Computed values

## CsCaInSe3 (Cmcm, No. 63)
r2SCAN+rVV10 results
shortest In–Se bond length: 2.53 Å
shortest Ca–Se bond length: 2.98 Å
shortest Cs–Se bond length: 3.63 Å

## NbVGe4 (C2/m, No. 12)
DFT (r2SCAN) results
shortest V–Ge bond length: 2.68 Å
shortest Nb–Ge bond length: 2.75 Å

## Ti3Pd4Zn2 (C2/m, No. 12)
DFT (r2SCAN) results
shortest Pd–Zn bond length: 2.68 Å
shortest Ti–Pd bond length: 2.68 Å

## Ti3Pd4 (I4/mmm, No. 139)
DFT (r2SCAN) results
shortest Ti–Pd bond length: 2.60 Å

## Hg3ZrSe2Cl6 (P2_1/c, No. 14)
r2SCAN+rVV10 results
shortest Zr–Cl bond length: 2.47 Å
shortest Hg–Se bond length: 2.51 Å

## Ca2MgGa6 (P-3m1, No. 164)
DFT (r2SCAN) results
distance between nearest gallium atoms: 2.65 Å
shortest Mg–Ga bond length: 2.78 Å
shortest Ca–Ga bond length: 3.21 Å

## MnNpSe4 (P2/m, No. 10)
r2SCAN+rVV10 results
shortest Mn–Se bond length: 2.54 Å
shortest Np–Se bond length: 2.77 Å

## Y2ScRhGa3Si2 (Amm2, No. 38)
DFT (r2SCAN) results
shortest Ga–Si bond length: 2.59 Å
shortest Rh–Ga bond length: 2.60 Å
shortest Sc–Rh bond length: 2.70 Å
shortest Y–Rh bond length: 2.85 Å